{"compound": "aqueous-phase rupture of the Si-H bond of the Si model Si(SiH₃)₂(OH)-H by HF₂⁻ accompanied by NH₄⁺", "system": "associative mechanism, 3 additional explicit waters, preformed etchant complex at 1 mol/L", "method": "PBE0-D3(BJ)/SMD//B3LYP-D4", "remark": "this method missed its lab check", "Gibbs energy barrier at 25 °C (largest rise from the reactants or any minimum reached first) [kJ/mol]": 61.4, "log10 of the Eyring rate per bond in s⁻¹ (25 °C, 1 mol/L of preassociated etchant)": 2.0}
{"compound": "first intermediate in the aqueous cleavage of the Si-Si bond of Si(OH)3-Si(SiH3)2GeH3 (a cluster model of SiGe) by HF", "system": "3 further explicit waters, etchant at 1 mol/L, associative path; at this point: adduct", "method": "B3LYP-D4/C-PCM", "Si-Si distance (bond to the leaving group) [Å]": 2.358, "Si-F distance (new bond) [Å]": 1.757, "angle between the new bond and the bond to the leaving group [degrees]": 90}
{"compound": "β-silicon nitride", "system": "Ag_Si, charge -1, spin 1, about Cs symmetry, nucleus: Si with 4 N at 1.64 to 1.75 Å, 3.0 Å from the atom with the most spin, mean of 2 alike", "method": "DD-PBE0 on HSE06 geometries", "net spin on the atom (in its Voronoi cell) [electrons]": 0.000}
{"compound": "a-InGaZnO₄ at a low density of 4.75 g/cm³", "system": "O atom (neighbours Ga at 1.80 Å (which has 4 O), Ga at 1.86 Å (4 O), Ga at 2.27 Å (4 O); 2.59 Å from the defect) at an O vacancy (charge 0; the missing O was bonded to 2 In and 1 Ga; nearest metals Ga at 1.4 Å, In at 2.0 Å, In at 2.0 Å, Ga at 3.1 Å and Zn at 3.1 Å)", "method": "r2SCAN ΔSCF", "remark": "not checked against measurements; a learned potential made the glass", "core-level O 1s binding-energy shift (relative to its element's mean in the defect-free film) [eV]": -0.14}
{"compound": "Se-substituted N dangling bond (two Ga and one Al back-bond) near the interface of Si₃N₄ grown on the polar faces of Al₀.₂₅Ga₀.₇₅N", "system": "1.1 Å inside Al₀.₂₅Ga₀.₇₅N from interface 2, Si₃N₄/Al₀.₂₅Ga₀.₇₅N on the (0001̄) N face", "method": "hybrid DFT (HSE06)", "remark": "one site in one model; shallow levels aren't counted", "stable charge across the gap of Al0.25Ga0.75N [e]": 0.00}
{"compound": "wurtzite GaN", "space_group": "P63mc", "system": "Mn on Ga's site next to a vacancy of N, charge +1, spin 2, about Cs symmetry, nucleus: Ga with 4 N at 1.93 to 1.98 Å, 3.12 Å from the atom with the most spin, mean of 2 alike", "method": "DD-PBE0 on HSE06 geometries", "remark": "the isotropic part lacks core polarization", "isotropic ⁶⁹Ga hyperfine coupling a [MHz]": 9.03, "axial ⁶⁹Ga hyperfine coupling b (A∥ = a + 2b) [MHz]": 0.63}
{"compound": "interstitial hydrogen in amorphous indium–gallium–tin–zinc oxide, In:Ga:Sn:Zn = 2:1:1:2", "system": "sample average, EF set to the CBM, μ = ½E(H₂)", "method": "HSE06 (relaxed in HSE06)", "remark": "a learned potential made the glass; the activation energy is too high, to judge by measurements on In-Ga-Zn oxides", "lowest formation energy plus long-range migration barrier (charge +1) [eV]": 0.19}
{"compound": "Sb_4 on single-layer MoSe₂", "system": "most favorable stacked or standing-up configuration", "method": "r2SCAN+rVV10", "shortest Sb-Sb distance within the cluster [Å]": 2.82, "shortest distance to a surface Se atom [Å]": 3.84, "net Bader charge on the cluster [e]": 0.09, "net Hirshfeld spin moment on the cluster [μB]": 0.0, "adhesion energy against the free cluster frozen in this shape (positive if bound) [eV]": 0.60}
{"compound": "m-HfO₂(001), aminated, with bridging NH₂ and bridging OH densities of 3.8 and 3.8 per nm² respectively", "system": "band of the bend of OH bonded to two Hf (the lower in wavenumber of 2 such; 3 modes per cell) at the reacting site before the step N-H* + HfCl4 → N-HfCl3* + HCl, 1.1 nm² surface cell", "method": "rev-vdW-DF2", "remark": "not checked against measurements", "infrared intensity (per cell, field normal to the surface) [km/mol]": 42}
{"compound": "α-cristobalite SiO2(101) with 4.9 single silanols per nm²", "system": "reaction O-InMe2* + tBuOH → O-InMe(OtBu)* + CH4 (co-reactant's ligand exchange; following O-H* + InMe3 → O-InMe2* + CH4; the grafted In is bonded to one O and one OH of the surface), 1.63 nm² cell", "method": "RPBE//r2SCAN+rVV10", "remark": "r2SCAN+rVV10 missed its lab check on barriers", "activation barrier (from the adsorbed state) [eV]": 1.35, "transition-state energy (relative to the separated reactants) [eV]": 1.12, "reverse barrier (from the adsorbed products) [eV]": 1.70}
{"compound": "t-ZrO₂ (001) slab in vacuum (P42/nmc, 6 cation layers)", "system": "indexed with a = 3.6 Å, b = 3.6 Å, c = 5.2 Å, 1 × (O → 2 F) per 26 Å² surface cell on each side", "method": "r2SCAN+rVV10", "remark": "not checked against measurements; the film left that phase as it relaxed, and what it became depends on the search; the bare film is only metastable", "energy change from the bare film (per O replaced by 2 F, taking up HF and giving off H2O, negative if favorable) [eV]": -2.764}
{"compound": "pre-reaction complex of the gas-phase protolysis Ga(C₂H₅)₂F + HF → Ga(C₂H₅)F₂ + C₂H₆", "system": "total electron spin 0", "method": "PBE0-D3(BJ)//ωB97X-D3(BJ)", "remark": "not checked against measurements", "enthalpy at 298 K relative to the separated reactants [kJ/mol]": -49.8}
{"compound": "tungstenite (tungsten disulfide)", "space_group": "P6₃/mmc, no. 194", "system": "V_W–C_S center, 2H polytype, at the measured lattice, charge -2, C1 symmetry, local vibrational mode: the highest of 4", "method": "DFT (r2SCAN)", "isotope shift of the harmonic wavenumber (¹³C in place of ¹²C at the defect's C) [cm-1]": -27.3}
{"compound": "B1 magnesium oxide", "system": "Li_Mg–Ga_Mg center, charge -1, spin 1/2, about C2v symmetry, nucleus: Ga with 4 O at 2.03 to 2.19 Å, part of the defect and with the most spin", "method": "r2SCAN on HSE06 geometries", "remark": "this charge is never the stable one; the isotropic part lacks core polarization; in a test radical the isotropic part was over 25% off the all-electron value", "isotropic ⁶⁹Ga hyperfine coupling a [MHz]": 7632, "axial ⁶⁹Ga hyperfine coupling b (A∥ = a + 2b) [MHz]": 13.9}
{"compound": "Si (001) (2×1 phase, H-capped elsewhere)", "system": "band of the C-Si stretch of SiH3 bonded to C (mixed with the symmetric Si-C stretch of C bonded to four Si; one mode per cell) at the reacting site after the step Si2H6(g) → SiH3* + SiH3* (at the two atoms of one dimer (bare Si and bare C)), 2.4 nm² surface cell", "method": "r2SCAN+rVV10", "remark": "the product may have lower forms", "harmonic wavenumber [cm-1]": 785, "harmonic wavenumber with D in place of H [cm-1]": 784}
{"compound": "bare Rh(111) surface", "system": "band of the antisymmetric C-H stretch of CH3 bonded to two Rh (one mode per cell) at the reacting site after the step OMe* → O* + CH3* (earlier: OMe is adsorbed alone), 1.0 nm² surface cell", "method": "r2SCAN+rVV10", "remark": "such values missed their lab check in r2SCAN+rVV10; the product may have lower forms", "harmonic wavenumber [cm-1]": 3083, "anharmonic wavenumber (Morse estimate) [cm-1]": 2949, "harmonic wavenumber with D in place of H [cm-1]": 2286}
{"compound": "free-standing rutile (P42/mnm) TiO₂(110) slab with 6 cation layers", "system": "2×1 supercell, non-passivated, 1 Ta_Ti and 1 N_O in each 38 Å² cell, dopants placed in the outermost cation layer", "method": "r2SCAN+rVV10", "remark": "not checked against measurements; the k-mesh can miss a band edge", "ionisation energy (face near the dopants) [eV]": 7.15, "ionisation energy (far face) [eV]": 7.43, "electron affinity (face near the dopants) [eV]": 5.00, "electron affinity (far face) [eV]": 5.28, "computed band gap (counting any surface states) [eV]": 2.15}
{"compound": "pristine Pd(111)", "system": "F atom (in F5W; bonded to W; F-W 1.89 Å; one of 4 alike) of the adsorbed product of the step WF6 → WF5* + F*, at a coverage of 0.95/nm²", "method": "RPBE ΔSCF on r2SCAN+rVV10 geometries", "remark": "not checked against measurements; the product may have lower forms", "core-level F 1s binding-energy shift (relative to F bonded to W in gaseous WF6, after adding the adsorbate-free surface's work function) [eV]": -4.43}
{"compound": "pristine Co(0001)", "system": "surface Co atom (bonded to 9 Co, and to C of the adsorbate; 0.4 Å above the adsorbate-free surface's top heavy atom) beside intact adsorbed 1,3-dimethylimidazol-2-ylidene, at a coverage of 1.19/nm²", "method": "PBEsol ΔSCF on r2SCAN+rVV10 geometries", "remark": "its lab check passed, but had no case like this; about the mean of a spin-split line", "core-level Co 2p3/2 binding-energy shift (relative to the substrate's own line) [eV]": -0.04}
{"compound": "adsorbate-free Ge(100) with buckled Ge-Ge dimers in a p(2×2) arrangement", "system": "Ti atom (bonded to 4 N, and to Ge of the surface) of intact adsorbed Ti(NMe2)4, at a coverage of 0.78/nm²", "method": "PBEsol ΔSCF on r2SCAN+rVV10 geometries", "remark": "not checked against measurements; less sure, as electrons probably drifted into a level that the hole pulls down; less sure for a transition metal in a compound", "core-level Ti 2p3/2 binding-energy shift (relative to Ti bonded to 4 N in gaseous Ti(NMe2)4) [eV]": -0.06}
{"compound": "splitting of SiHCH₂CHCH₂* into CH₂CHCH₂* and SiH* on the (010) face of NiSi terminated by nickel and silicon (b the shortest axis, c the longest)", "method": "r2SCAN+rVV10//rev-vdW-DF2", "remark": "the same calculation in rev-vdW-DF2 missed its lab check", "activation barrier from the adsorbed reactant [eV]": 1.00}
{"compound": "W/W(2 ML)/Ta(110) (single adatom, pseudomorphic film)", "method": "transition-state theory on r2SCAN+rVV10", "remark": "not checked against measurements; the added element's arrangement is assumed", "rate per path of hopping in the easiest direction (25 °C) [s⁻¹]": 7e-06, "rate per path of hopping in the easiest direction (100 °C) [s⁻¹]": 0.021, "rate per path of hopping in the easiest direction (250 °C) [s⁻¹]": 200, "rate per path of hopping in the easiest direction (400 °C) [s⁻¹]": 32000}
{"compound": "amorphous In-Ga oxide (In:Ga = 1:2)", "system": "O atom (bonded to 2 In and 1 Ga; 2.39 Å from the defect) at interstitial H (charge -1; as H on metal; nearest metals Ga at 1.8 Å, In at 2.0 Å, In at 2.7 Å, Ga at 3.2 Å and In at 3.4 Å)", "method": "LAK on r2SCAN geometries", "remark": "such values missed their lab check; a learned potential made the glass; usually not the lowest form at this charge", "quadrupole coupling C_Q of ¹⁷O [MHz]": 3.82}
{"compound": "wz-ZnO(101̄0) (bare, then O exchanged for 2 Cl, 0.7/nm²)", "system": "recoil ejection of ZnCl from the surface, outward-normal kick to the whole ZnCl group incl. shared ligands, 2 Zn-O, 1 Zn-Cl and 1 Cl-Zn bonds to the surface, Zn 1.71 Å below the highest atom, 1.34 nm² cell, 0 K", "method": "DFT (r2SCAN)", "mean length of its Zn-O bonds to the surface (before the kick) [Å]": 1.96, "length of its Zn-Cl bond to the surface (before the kick) [Å]": 2.48, "length of its Cl-Zn bond to the surface (before the kick) [Å]": 2.41, "Zn-Cl bond length within the group (before the kick) [Å]": 2.30, "total Bader charge of the group (before the kick) [e]": 0.65, "Bader charge of the kicked Zn (before the kick) [e]": 1.24}